Relaxed structures from a DFT study of these cases:
- atomic C on the Si/Ti-terminated TiSi(210) surface; axes b < c < a, 1.0 C atoms/nm²
- subsurface interstitial C under the Si/Ti-terminated TiSi(210) surface; axes b < c < a, 1.0 C atoms/nm²
- inward diffusion of C at the Si/Ti-terminated TiSi(210) surface; axes b < c < a, 1.0 C atoms/nm²
- outward diffusion of C at the Si/Ti-terminated TiSi(210) surface; axes b < c < a, 1.0 C atoms/nm²
- the transition state for diffusion of C into the Si/Ti-terminated TiSi(210) surface; axes b < c < a, 1.0 C atoms/nm²

They can include metastable forms, forms that only their symmetry keeps from distorting, and reference structures, such as a clean host or a free molecule. Many lattices were held, and may come from another functional. Learned potentials proposed many of the starting structures, and made any amorphous part.

A slab (1 C, 40 Si and 40 Ti atoms), relaxed in rev-vdW-DF2 with the first 24 atoms held:
81
Lattice="10.9641 0 0 -4.5495 8.8918 0 0 0 24" pbc="T T F"
Si 2.249 3.132 5.5
Si 7.063 4.437 5.5
Si -0.026 7.578 5.5
Si 4.788 8.883 5.5
Ti 0.701 1.08 5.642
Ti 4.493 4.382 5.642
Ti -1.574 5.526 5.642
Ti 2.218 8.828 5.642
Ti 3.853 1.25 6.136
Ti 8.75 2.393 6.136
Ti 1.578 5.696 6.136
Ti 6.475 6.839 6.136
Si 6.18 2.338 6.278
Si 0.03 3.644 6.278
Si 3.905 6.785 6.278
Si -2.245 8.089 6.278
Si -0.157 1.901 7.926
Si 4.657 3.206 7.926
Si -2.432 6.347 7.926
Si 2.382 7.652 7.926
Ti 2.087 3.151 8.068
Ti 6.984 4.295 8.068
Ti -0.188 7.597 8.068
Ti 4.709 8.741 8.068
Ti 1.443 0.028 8.575
Ti 6.349 1.153 8.588
Ti -0.833 4.474 8.577
Ti 4.078 5.594 8.57
Si 3.771 1.109 8.694
Si 8.592 2.408 8.707
Si 1.494 5.561 8.69
Si 6.317 6.85 8.701
Si 8.405 0.681 10.371
Si 2.265 1.97 10.359
Si 6.139 5.12 10.376
Si -0.014 6.424 10.362
Ti -0.309 1.919 10.497
Ti 4.584 3.066 10.473
Ti -2.589 6.36 10.505
Ti 2.309 7.517 10.484
Ti 1.684 4.383 10.949
Ti 7.75 3.239 10.999
Ti 5.473 7.687 10.976
Ti -0.59 8.839 10.979
Si -0.889 4.324 11.146
Si 3.925 5.643 11.132
Si -3.16 8.762 11.136
Si 6.193 1.219 11.183
Si 3.757 3.858 12.718
Si 1.475 8.33 12.736
Si -0.126 0.762 12.755
Si -2.421 5.198 12.781
Ti 2.2 1.807 12.941
Ti -0.092 6.267 12.944
Ti 8.26 0.708 12.959
Ti 5.962 5.15 12.991
Ti -0.736 3.149 13.442
Ti 3.067 6.454 13.42
Ti -3 7.596 13.441
Si 1.524 4.358 13.489
Si 5.38 7.591 13.541
Ti 5.317 1.975 13.624
Si 7.616 3.137 13.576
Si -0.73 8.772 13.557
Ti 3.575 4.071 15.192
Ti 1.392 8.153 15.221
Ti -0.152 0.642 15.263
Ti -2.487 5.065 15.304
Si 1.375 2.737 15.378
Si -0.95 7.14 15.417
Si 3.981 8.354 15.415
Si 6.147 3.846 15.542
Ti 3.262 0.971 15.726
Ti 8.069 1.919 15.694
Ti 0.746 5.293 15.676
Ti 5.681 6.369 15.69
C 4.657 2.576 15.789
Si -0.813 3.233 16.132
Si -3.132 7.697 16.125
Si 3.038 6.333 16.171
Si 5.765 1.325 16.539

A slab (1 C, 40 Si and 40 Ti atoms), relaxed in rev-vdW-DF2 with the first 24 atoms held:
81
Lattice="10.9641 0 0 -4.5495 8.8918 0 0 0 24" pbc="T T F"
Si 2.249 3.132 5.5
Si 7.063 4.437 5.5
Si -0.026 7.578 5.5
Si 4.788 8.883 5.5
Ti 0.701 1.08 5.642
Ti 4.493 4.382 5.642
Ti -1.574 5.526 5.642
Ti 2.218 8.828 5.642
Ti 3.853 1.25 6.136
Ti 8.75 2.393 6.136
Ti 1.578 5.696 6.136
Ti 6.475 6.839 6.136
Si 6.18 2.338 6.278
Si 0.03 3.644 6.278
Si 3.905 6.785 6.278
Si -2.245 8.089 6.278
Si -0.157 1.901 7.926
Si 4.657 3.206 7.926
Si -2.432 6.347 7.926
Si 2.382 7.652 7.926
Ti 2.087 3.151 8.068
Ti 6.984 4.295 8.068
Ti -0.188 7.597 8.068
Ti 4.709 8.741 8.068
Ti 1.442 0.028 8.575
Ti 6.351 1.153 8.575
Ti -0.831 4.477 8.572
Ti 4.076 5.599 8.576
Si 3.772 1.112 8.696
Si 8.592 2.407 8.698
Si 1.497 5.558 8.695
Si 6.315 6.852 8.699
Si 8.41 0.674 10.366
Si 2.26 1.974 10.36
Si 6.133 5.12 10.367
Si -0.01 6.424 10.366
Ti -0.313 1.919 10.496
Ti 4.578 3.064 10.503
Ti -2.587 6.367 10.49
Ti 2.312 7.507 10.498
Ti 7.754 3.241 10.971
Ti 1.687 4.382 10.965
Ti 5.472 7.682 10.979
Ti -0.593 8.834 10.972
Si 6.198 1.198 11.145
Si -0.881 4.325 11.133
Si -3.162 8.767 11.14
Si 3.923 5.63 11.156
Si -2.409 5.217 12.749
Si -0.139 0.763 12.76
Si 3.763 3.873 12.8
Si 1.468 8.328 12.753
Ti 2.193 1.818 12.941
Ti 8.242 0.715 12.96
Ti 5.975 5.166 12.959
Ti -0.081 6.27 12.958
Ti -0.737 3.16 13.42
Ti 3.054 6.456 13.448
Ti -3.009 7.598 13.437
Ti 5.361 1.991 13.453
Si 7.643 3.159 13.54
Si 1.546 4.347 13.526
Si 5.358 7.597 13.547
Si -0.737 8.806 13.555
Ti -0.19 0.626 15.269
Ti -2.439 5.09 15.258
Ti 1.344 8.355 15.256
Si 1.286 2.73 15.363
Ti 3.622 3.903 15.383
Si 6.246 3.948 15.409
Si -0.941 7.16 15.441
Si 3.924 8.376 15.445
Ti 7.904 1.923 15.696
Ti 0.704 5.275 15.679
Ti 5.622 6.372 15.698
Ti 2.993 0.834 15.776
Si -0.9 3.19 16.106
Si 2.981 6.314 16.132
Si -3.19 7.613 16.125
Si 5.371 1.831 16.206
C 3.651 2.411 16.7

A slab (1 C, 40 Si and 40 Ti atoms), relaxed in rev-vdW-DF2 with the first 24 atoms held:
81
Lattice="10.9641 0 0 -4.5495 8.8918 0 0 0 24" pbc="T T F"
Si 2.249 3.132 5.5
Si 7.063 4.437 5.5
Si -0.026 7.578 5.5
Si 4.788 8.883 5.5
Ti 0.701 1.08 5.642
Ti 4.493 4.382 5.642
Ti -1.574 5.526 5.642
Ti 2.218 8.828 5.642
Ti 3.853 1.25 6.136
Ti 8.75 2.393 6.136
Ti 1.578 5.696 6.136
Ti 6.475 6.839 6.136
Si 6.18 2.338 6.278
Si 0.03 3.644 6.278
Si 3.905 6.785 6.278
Si -2.245 8.089 6.278
Si -0.157 1.901 7.926
Si 4.657 3.206 7.926
Si -2.432 6.347 7.926
Si 2.382 7.652 7.926
Ti 2.087 3.151 8.068
Ti 6.984 4.295 8.068
Ti -0.188 7.597 8.068
Ti 4.709 8.741 8.068
Ti 1.445 0.032 8.575
Ti 6.355 1.154 8.577
Ti -0.83 4.477 8.578
Ti 4.08 5.599 8.575
Si 3.774 1.112 8.697
Si 8.593 2.409 8.702
Si 1.498 5.56 8.694
Si 6.32 6.854 8.702
Si 8.409 0.678 10.367
Si 2.266 1.975 10.363
Si 6.137 5.122 10.366
Si -0.011 6.421 10.365
Ti -0.31 1.918 10.497
Ti 4.585 3.065 10.495
Ti -2.585 6.362 10.498
Ti 2.308 7.512 10.495
Ti 7.751 3.242 10.983
Ti 1.687 4.386 10.96
Ti 5.479 7.687 10.982
Ti -0.589 8.835 10.975
Si -0.886 4.324 11.145
Si 3.925 5.643 11.142
Si -3.157 8.768 11.138
Si 6.199 1.194 11.151
Si -0.126 0.767 12.761
Si 3.756 3.887 12.759
Si -2.404 5.224 12.774
Si 1.488 8.325 12.77
Ti 8.255 0.728 12.96
Ti 2.216 1.813 12.951
Ti 5.972 5.174 12.958
Ti -0.08 6.257 12.951
Ti 5.337 2.021 13.45
Ti -0.725 3.145 13.434
Ti 3.082 6.448 13.444
Ti -3.013 7.606 13.427
Si 1.546 4.343 13.514
Si 7.646 3.166 13.552
Si 5.364 7.604 13.555
Si -0.714 8.762 13.554
Ti -0.139 0.613 15.274
Ti 3.61 3.98 15.271
Ti -2.381 5.099 15.291
Ti 1.379 8.506 15.303
Si 1.369 2.675 15.425
Si 6.227 3.991 15.436
Si 3.961 8.426 15.435
Si -0.786 7.177 15.636
Ti 3.03 0.827 15.691
Ti 7.9 1.959 15.711
Ti 0.709 5.166 15.712
Ti 5.613 6.411 15.735
Si 5.262 1.961 16.14
Si -0.886 3.127 16.12
Si -3.112 7.617 16.1
Si 2.936 6.355 16.182
C 1.075 6.931 16.5

A slab (1 C, 40 Si and 40 Ti atoms), relaxed in rev-vdW-DF2 with the first 24 atoms held:
81
Lattice="10.9641 0 0 -4.5495 8.8918 0 0 0 24" pbc="T T F"
Si 2.249 3.132 5.5
Si 7.063 4.437 5.5
Si -0.026 7.578 5.5
Si 4.788 8.883 5.5
Ti 0.701 1.08 5.642
Ti 4.493 4.382 5.642
Ti -1.574 5.526 5.642
Ti 2.218 8.828 5.642
Ti 3.853 1.25 6.136
Ti 8.75 2.393 6.136
Ti 1.578 5.696 6.136
Ti 6.475 6.839 6.136
Si 6.18 2.338 6.278
Si 0.03 3.644 6.278
Si 3.905 6.785 6.278
Si -2.245 8.089 6.278
Si -0.157 1.901 7.926
Si 4.657 3.206 7.926
Si -2.432 6.347 7.926
Si 2.382 7.652 7.926
Ti 2.087 3.151 8.068
Ti 6.984 4.295 8.068
Ti -0.188 7.597 8.068
Ti 4.709 8.741 8.068
Ti 1.442 0.029 8.576
Ti 6.349 1.151 8.563
Ti -0.831 4.475 8.577
Ti 4.076 5.6 8.584
Si 3.769 1.111 8.698
Si 8.59 2.413 8.697
Si 1.497 5.558 8.699
Si 6.316 6.851 8.699
Si 8.41 0.68 10.342
Si 2.263 1.978 10.371
Si 6.129 5.127 10.375
Si -0.008 6.423 10.371
Ti -0.311 1.924 10.488
Ti 4.583 3.07 10.498
Ti -2.585 6.359 10.499
Ti 2.321 7.513 10.483
Ti 7.748 3.246 10.981
Ti 1.685 4.389 10.982
Ti 5.466 7.694 10.968
Ti -0.588 8.833 10.98
Si 6.198 1.201 11.124
Si -0.887 4.323 11.142
Si -3.158 8.761 11.14
Si 3.919 5.648 11.168
Si 1.453 8.319 12.721
Si -0.11 0.774 12.754
Si 3.748 3.874 12.767
Si -2.419 5.2 12.767
Ti 8.253 0.701 12.933
Ti 2.217 1.803 12.964
Ti 5.962 5.15 12.981
Ti -0.075 6.24 12.968
Ti 5.349 1.993 13.416
Ti -0.731 3.151 13.425
Ti -3.006 7.593 13.44
Ti 3.067 6.455 13.491
Si 5.345 7.602 13.514
Si 7.649 3.13 13.575
Si 1.553 4.328 13.563
Si -0.72 8.778 13.555
C 3.998 8.516 14.748
Ti 1.568 8.32 15.243
Ti 10.617 0.532 15.281
Ti 3.617 3.876 15.284
Ti -2.45 5.08 15.279
Si 1.283 2.666 15.416
Si -0.902 7.18 15.427
Si 6.22 3.9 15.474
Ti 7.923 1.691 15.643
Ti 2.969 0.809 15.709
Ti 0.657 5.21 15.713
Ti 5.532 6.401 15.679
Si 5.294 1.778 16.074
Si -0.959 3.139 16.082
Si -3.182 7.607 16.08
Si 2.945 6.169 16.198
Si 3.997 8.332 16.675

A slab (1 C, 40 Si and 40 Ti atoms), relaxed in rev-vdW-DF2 with the first 24 atoms held:
81
Lattice="10.9641 0 0 -4.5495 8.8918 0 0 0 24" pbc="T T F"
Si 2.249 3.132 5.5
Si 7.063 4.437 5.5
Si -0.026 7.578 5.5
Si 4.788 8.883 5.5
Ti 0.701 1.08 5.642
Ti 4.493 4.382 5.642
Ti -1.574 5.526 5.642
Ti 2.218 8.828 5.642
Ti 3.853 1.25 6.136
Ti 8.75 2.393 6.136
Ti 1.578 5.696 6.136
Ti 6.475 6.839 6.136
Si 6.18 2.338 6.278
Si 0.03 3.644 6.278
Si 3.905 6.785 6.278
Si -2.245 8.089 6.278
Si -0.157 1.901 7.926
Si 4.657 3.206 7.926
Si -2.432 6.347 7.926
Si 2.382 7.652 7.926
Ti 2.087 3.151 8.068
Ti 6.984 4.295 8.068
Ti -0.188 7.597 8.068
Ti 4.709 8.741 8.068
Ti 1.44 0.025 8.555
Ti 6.35 1.154 8.584
Ti -0.828 4.475 8.581
Ti 4.08 5.597 8.582
Si 3.775 1.108 8.685
Si 8.592 2.408 8.702
Si 1.502 5.556 8.708
Si 6.315 6.848 8.701
Si 2.256 1.963 10.309
Si 8.402 0.685 10.372
Si 6.131 5.121 10.384
Si -0.006 6.421 10.37
Ti -0.319 1.92 10.484
Ti 4.565 3.076 10.518
Ti -2.585 6.353 10.489
Ti 2.313 7.52 10.494
Ti 7.756 3.248 10.992
Ti 1.709 4.364 11.006
Ti 5.465 7.691 10.975
Ti -0.596 8.836 10.959
Si -3.177 8.749 11.106
Si 6.19 1.211 11.166
Si -0.874 4.323 11.153
Si 3.927 5.654 11.156
Si -0.169 0.76 12.734
Ti 2.152 1.749 12.83
Si 3.736 3.894 12.837
Si -2.407 5.234 12.762
Si 1.511 8.317 12.761
Ti 8.239 0.749 12.976
Ti 5.959 5.174 12.993
Ti -0.079 6.283 12.959
Ti -2.992 7.635 13.43
Ti 5.328 2.012 13.537
Ti -0.703 3.16 13.453
Ti 3.091 6.434 13.487
Si -0.7 8.735 13.503
Si 7.653 3.191 13.57
Si 1.522 4.396 13.553
Si 5.373 7.62 13.558
C 3.316 2.561 14.264
Ti -0.122 0.716 15.256
Ti -2.405 5.154 15.279
Ti 1.376 8.467 15.271
Si 3.98 8.449 15.443
Si 1.367 2.827 15.499
Si 6.292 3.994 15.523
Ti 3.747 4.107 15.451
Si -0.884 7.237 15.469
Ti 3.093 0.968 15.589
Ti 7.95 1.973 15.724
Ti 0.748 5.32 15.703
Ti 5.673 6.442 15.727
Si -3.122 7.72 16.085
Si -0.882 3.263 16.155
Si 2.987 6.451 16.182
Si 5.398 1.903 16.291

A slab (1 C, 40 Si and 40 Ti atoms), relaxed in rev-vdW-DF2 with the first 24 atoms held:
81
Lattice="10.9641 0 0 -4.5495 8.8918 0 0 0 24" pbc="T T F"
Si 2.249 3.132 5.5
Si 7.063 4.437 5.5
Si -0.026 7.578 5.5
Si 4.788 8.883 5.5
Ti 0.701 1.08 5.642
Ti 4.493 4.382 5.642
Ti -1.574 5.526 5.642
Ti 2.218 8.828 5.642
Ti 3.853 1.25 6.136
Ti 8.75 2.393 6.136
Ti 1.578 5.696 6.136
Ti 6.475 6.839 6.136
Si 6.18 2.338 6.278
Si 0.03 3.644 6.278
Si 3.905 6.785 6.278
Si -2.245 8.089 6.278
Si -0.157 1.901 7.926
Si 4.657 3.206 7.926
Si -2.432 6.347 7.926
Si 2.382 7.652 7.926
Ti 2.087 3.151 8.068
Ti 6.984 4.295 8.068
Ti -0.188 7.597 8.068
Ti 4.709 8.741 8.068
Ti 1.441 0.024 8.588
Ti 6.351 1.152 8.576
Ti -0.835 4.469 8.574
Ti 4.081 5.598 8.574
Si 3.769 1.111 8.694
Si 8.591 2.406 8.709
Si 1.502 5.552 8.68
Si 6.319 6.851 8.709
Si -0.022 6.417 10.3
Si 8.41 0.676 10.376
Si 2.261 1.968 10.368
Si 6.144 5.117 10.386
Ti -0.313 1.914 10.502
Ti 4.583 3.067 10.486
Ti -2.586 6.361 10.514
Ti 2.3 7.513 10.497
Ti 1.685 4.383 10.945
Ti 7.763 3.243 11.008
Ti 5.474 7.687 10.994
Ti -0.586 8.828 10.963
Si 6.198 1.209 11.144
Si -0.883 4.323 11.143
Si 3.924 5.639 11.14
Si -3.164 8.764 11.173
Si 3.745 3.869 12.747
Si -0.159 0.792 12.788
Si -2.45 5.218 12.797
Ti 0.028 6.311 12.813
Si 1.492 8.368 12.77
Ti 8.239 0.724 12.979
Ti 2.172 1.814 12.952
Ti 5.945 5.153 12.994
Ti 5.299 1.989 13.443
Ti 3.047 6.438 13.427
Ti -0.779 3.222 13.499
Si 1.56 4.311 13.508
Ti -3.006 7.58 13.493
Si -0.744 8.788 13.528
Si 7.579 3.145 13.59
Si 5.346 7.601 13.567
C -1.247 5.668 14.249
Ti -0.273 0.627 15.3
Ti 3.524 3.882 15.264
Ti 1.256 8.32 15.28
Si 1.241 2.719 15.448
Si 6.051 3.857 15.48
Ti 8.302 5 15.473
Ti 0.499 5.252 15.524
Si 3.845 8.333 15.454
Ti 2.845 0.787 15.645
Si -1.042 7.208 15.606
Ti 7.788 1.877 15.72
Ti 5.492 6.319 15.71
Si 5.147 1.776 16.119
Si 2.859 6.239 16.067
Si -0.988 3.114 16.209
Si -3.314 7.628 16.186

A slab (1 C, 40 Si and 40 Ti atoms), relaxed in rev-vdW-DF2 with the first 24 atoms held:
81
Lattice="10.9641 0 0 -4.5495 8.8918 0 0 0 24" pbc="T T F"
Si 2.249 3.132 5.5
Si 7.063 4.437 5.5
Si -0.026 7.578 5.5
Si 4.788 8.883 5.5
Ti 0.701 1.08 5.642
Ti 4.493 4.382 5.642
Ti -1.574 5.526 5.642
Ti 2.218 8.828 5.642
Ti 3.853 1.25 6.136
Ti 8.75 2.393 6.136
Ti 1.578 5.696 6.136
Ti 6.475 6.839 6.136
Si 6.18 2.338 6.278
Si 0.03 3.644 6.278
Si 3.905 6.785 6.278
Si -2.245 8.089 6.278
Si -0.157 1.901 7.926
Si 4.657 3.206 7.926
Si -2.432 6.347 7.926
Si 2.382 7.652 7.926
Ti 2.087 3.151 8.068
Ti 6.984 4.295 8.068
Ti -0.188 7.597 8.068
Ti 4.709 8.741 8.068
Ti 1.438 0.02 8.625
Ti 6.353 1.157 8.579
Ti -0.829 4.482 8.59
Ti 4.061 5.589 8.552
Si 3.767 1.104 8.707
Si 8.595 2.425 8.697
Si 1.489 5.563 8.705
Si 6.315 6.841 8.676
Si 8.388 0.725 10.35
Si 6.094 5.07 10.289
Si 2.279 1.99 10.372
Si -0.026 6.439 10.385
Ti -0.293 1.896 10.508
Ti 4.586 3.05 10.493
Ti 2.303 7.523 10.492
Ti -2.655 6.356 10.566
Ti 5.394 7.691 10.867
Ti 7.775 3.285 10.991
Ti 1.716 4.401 10.988
Ti -0.58 8.853 11.017
Si 3.929 5.644 11.131
Si 6.214 1.218 11.155
Si -0.836 4.317 11.158
Si -3.17 8.778 11.227
C 6.897 7.212 12.128
Si -0.091 0.924 12.819
Si 3.833 3.908 12.766
Si -2.279 5.208 12.824
Si 1.568 8.348 12.779
Ti 6.091 5.246 12.881
Ti 8.332 0.727 12.95
Ti 2.275 1.812 12.977
Ti 0.007 6.297 12.993
Ti 3.18 6.486 13.449
Ti 5.433 2.046 13.457
Ti -0.647 3.241 13.498
Si 5.497 7.677 13.528
Si 7.729 3.173 13.564
Si 1.647 4.375 13.567
Ti -2.799 7.631 13.626
Si -0.587 8.835 13.606
Ti -0.065 0.634 15.29
Ti 3.72 3.948 15.271
Ti -2.355 5.119 15.318
Ti 1.459 8.404 15.301
Si 6.3 3.969 15.442
Si 1.438 2.754 15.476
Si 4.033 8.411 15.487
Si -0.81 7.205 15.556
Ti 7.994 1.954 15.712
Ti 0.811 5.297 15.721
Ti 5.733 6.416 15.68
Ti 3.071 0.858 15.754
Si 5.37 1.885 16.131
Si 3.117 6.316 16.116
Si -0.801 3.216 16.154
Si -3.07 7.664 16.254

A slab (1 C, 40 Si and 40 Ti atoms), relaxed in rev-vdW-DF2 with the first 24 atoms held:
81
Lattice="10.9641 0 0 -4.5495 8.8918 0 0 0 24" pbc="T T F"
Si 2.249 3.132 5.5
Si 7.063 4.437 5.5
Si -0.026 7.578 5.5
Si 4.788 8.883 5.5
Ti 0.701 1.08 5.642
Ti 4.493 4.382 5.642
Ti -1.574 5.526 5.642
Ti 2.218 8.828 5.642
Ti 3.853 1.25 6.136
Ti 8.75 2.393 6.136
Ti 1.578 5.696 6.136
Ti 6.475 6.839 6.136
Si 6.18 2.338 6.278
Si 0.03 3.644 6.278
Si 3.905 6.785 6.278
Si -2.245 8.089 6.278
Si -0.157 1.901 7.926
Si 4.657 3.206 7.926
Si -2.432 6.347 7.926
Si 2.382 7.652 7.926
Ti 2.087 3.151 8.068
Ti 6.984 4.295 8.068
Ti -0.188 7.597 8.068
Ti 4.709 8.741 8.068
Ti 1.437 0.033 8.577
Ti 6.352 1.159 8.58
Ti -0.823 4.481 8.589
Ti 4.102 5.589 8.598
Si 3.757 1.092 8.673
Si 8.593 2.423 8.73
Si 1.506 5.562 8.701
Si 6.328 6.866 8.7
Si 8.452 0.669 10.379
Si 2.24 1.962 10.356
Ti 4.545 2.974 10.407
Si 6.107 5.13 10.421
Si -0.003 6.435 10.371
Ti -0.306 1.935 10.511
Ti -2.592 6.361 10.514
Ti 2.298 7.547 10.481
Ti 1.748 4.396 10.984
Ti 5.525 7.685 11.021
Ti -0.558 8.86 10.972
Si 6.241 1.142 11.121
Ti 7.722 3.26 11.094
Si 3.889 5.751 11.127
Si -0.85 4.344 11.166
Si -3.126 8.777 11.161
C 5.671 3.773 11.861
Si 3.854 3.966 12.724
Si -0.063 0.834 12.787
Si -2.315 5.281 12.812
Si 1.566 8.344 12.779
Ti 8.3 0.798 12.989
Ti 2.284 1.887 12.96
Ti 0 6.314 12.973
Ti 6.113 5.285 13.123
Ti 5.493 2.115 13.396
Ti -0.619 3.215 13.481
Ti 3.181 6.483 13.462
Ti -2.911 7.686 13.482
Si 1.633 4.404 13.567
Si 5.438 7.709 13.615
Si -0.625 8.874 13.55
Si 7.814 3.226 13.689
Ti 3.726 3.998 15.243
Ti -0.089 0.723 15.303
Ti -2.341 5.175 15.338
Ti 1.44 8.454 15.278
Si 1.439 2.812 15.457
Si 6.312 4.01 15.518
Si -0.836 7.264 15.474
Si 4.021 8.453 15.504
Ti 3.072 0.915 15.696
Ti 0.782 5.353 15.71
Ti 7.997 1.981 15.796
Ti 5.72 6.46 15.775
Si 5.357 1.919 16.114
Si 3.084 6.358 16.132
Si -0.795 3.269 16.167
Si -3.072 7.732 16.153

A slab (1 C, 40 Si and 40 Ti atoms), relaxed in rev-vdW-DF2 with the first 24 atoms held:
81
Lattice="10.9641 0 0 -4.5495 8.8918 0 0 0 24" pbc="T T F"
Si 2.249 3.132 5.5
Si 7.063 4.437 5.5
Si -0.026 7.578 5.5
Si 4.788 8.883 5.5
Ti 0.701 1.08 5.642
Ti 4.493 4.382 5.642
Ti -1.574 5.526 5.642
Ti 2.218 8.828 5.642
Ti 3.853 1.25 6.136
Ti 8.75 2.393 6.136
Ti 1.578 5.696 6.136
Ti 6.475 6.839 6.136
Si 6.18 2.338 6.278
Si 0.03 3.644 6.278
Si 3.905 6.785 6.278
Si -2.245 8.089 6.278
Si -0.157 1.901 7.926
Si 4.657 3.206 7.926
Si -2.432 6.347 7.926
Si 2.382 7.652 7.926
Ti 2.087 3.151 8.068
Ti 6.984 4.295 8.068
Ti -0.188 7.597 8.068
Ti 4.709 8.741 8.068
Ti 1.446 0.028 8.571
Ti 6.359 1.157 8.602
Ti -0.838 4.472 8.575
Ti 4.073 5.591 8.586
Si 3.776 1.109 8.692
Si 8.589 2.412 8.687
Si 1.491 5.559 8.695
Si 6.313 6.847 8.721
Si 8.378 0.626 10.353
Ti -0.228 1.98 10.426
Si 2.301 1.973 10.372
Si 6.147 5.085 10.393
Si -0.027 6.43 10.362
Ti 4.579 3.067 10.503
Ti -2.603 6.357 10.502
Ti 2.291 7.497 10.504
Ti 7.794 3.153 11.044
Ti 1.668 4.379 10.965
Ti 5.449 7.684 11.013
Ti -0.628 8.819 10.971
Si -0.895 4.372 11.138
Si -3.181 8.764 11.13
Si 6.135 1.166 11.17
Si 3.911 5.628 11.161
C 9.333 1.478 11.797
Si -0.158 0.703 12.797
Si 3.693 3.857 12.77
Si -2.471 5.168 12.766
Si 1.371 8.264 12.757
Ti 2.138 1.795 12.96
Ti 5.905 5.133 12.992
Ti -0.156 6.23 12.965
Ti 8.074 0.64 13.144
Ti -0.857 3.062 13.362
Ti -3.09 7.556 13.433
Ti 5.262 1.962 13.463
Si 1.458 4.296 13.53
Ti 2.984 6.405 13.466
Si -0.815 8.753 13.545
Si 7.524 3.162 13.634
Si 5.272 7.56 13.6
Ti -0.279 0.612 15.294
Ti 3.526 3.881 15.285
Ti -2.553 5.07 15.283
Ti 1.27 8.337 15.273
Si 1.249 2.706 15.458
Si 6.109 3.898 15.506
Si -1.022 7.149 15.45
Si 3.856 8.324 15.571
Ti 2.875 0.802 15.68
Ti 0.607 5.241 15.674
Ti 5.538 6.327 15.735
Ti 7.808 1.882 15.753
Si 5.17 1.802 16.136
Si -0.996 3.172 16.082
Si 2.897 6.233 16.137
Si -3.261 7.61 16.113

A slab (1 C, 40 Si and 40 Ti atoms), relaxed in rev-vdW-DF2 with the first 24 atoms held:
81
Lattice="10.9641 0 0 -4.5495 8.8918 0 0 0 24" pbc="T T F"
Si 2.249 3.132 5.5
Si 7.063 4.437 5.5
Si -0.026 7.578 5.5
Si 4.788 8.883 5.5
Ti 0.701 1.08 5.642
Ti 4.493 4.382 5.642
Ti -1.574 5.526 5.642
Ti 2.218 8.828 5.642
Ti 3.853 1.25 6.136
Ti 8.75 2.393 6.136
Ti 1.578 5.696 6.136
Ti 6.475 6.839 6.136
Si 6.18 2.338 6.278
Si 0.03 3.644 6.278
Si 3.905 6.785 6.278
Si -2.245 8.089 6.278
Si -0.157 1.901 7.926
Si 4.657 3.206 7.926
Si -2.432 6.347 7.926
Si 2.382 7.652 7.926
Ti 2.087 3.151 8.068
Ti 6.984 4.295 8.068
Ti -0.188 7.597 8.068
Ti 4.709 8.741 8.068
Ti 1.437 0.026 8.583
Ti 6.343 1.15 8.576
Ti -0.831 4.478 8.574
Ti 4.068 5.6 8.586
Si 3.765 1.113 8.699
Si 8.586 2.42 8.683
Si 1.486 5.557 8.696
Si 6.319 6.84 8.655
Si 8.389 0.714 10.323
Si 2.259 1.988 10.371
Si 6.139 5.125 10.356
Si -0.003 6.426 10.385
Ti -0.321 1.915 10.494
Ti 4.586 3.065 10.519
Ti -2.588 6.368 10.494
Ti 2.375 7.502 10.575
Ti 5.535 7.733 10.874
Ti 7.728 3.228 10.964
Ti 1.662 4.388 10.982
Ti -0.601 8.832 10.978
Si -0.912 4.314 11.141
Si 3.904 5.583 11.143
Si 6.186 1.171 11.155
Si -3.137 8.782 11.15
C 4.097 7.195 12.214
Si -0.161 0.753 12.751
Si 3.688 3.84 12.798
Si -2.473 5.173 12.752
Si 1.37 8.313 12.788
Ti 8.203 0.596 12.925
Ti 2.152 1.785 12.969
Ti 5.897 5.143 12.955
Ti -0.137 6.224 12.979
Ti -0.809 3.115 13.436
Ti -3.051 7.566 13.416
Ti 5.283 1.963 13.451
Si 7.582 3.09 13.525
Si 1.452 4.258 13.552
Ti 2.888 6.361 13.602
Si 5.35 7.554 13.612
Si -0.797 8.76 13.565
Ti -0.299 0.602 15.25
Ti 3.535 3.867 15.309
Ti -2.536 5.036 15.259
Ti 1.272 8.319 15.303
Si 6.131 3.869 15.425
Si 1.245 2.68 15.466
Si -1.021 7.131 15.459
Si 3.85 8.315 15.555
Ti 2.886 0.783 15.707
Ti 7.814 1.862 15.68
Ti 0.633 5.235 15.693
Ti 5.52 6.292 15.729
Si 5.189 1.791 16.119
Si -0.995 3.147 16.108
Si -3.278 7.589 16.08
Si 2.929 6.222 16.253
